DFT results

HSE06 ΔSCF on r2SCAN geometries run on amorphous InGaZnO4 (cooled at 3 K/ps), O atom (neighbours Ga at 1.89 Å (which has 5 O), Zn at 2.11 Å (5 O), In at 2.13 Å (6 O), In at 2.25 Å (6 O)), defect-free, quenched sample 8 (remark: not checked against measurements; a learned potential made the glass) finished: core-level O 1s binding-energy shift (relative to its element's mean in the defect-free film) = 0.20 eV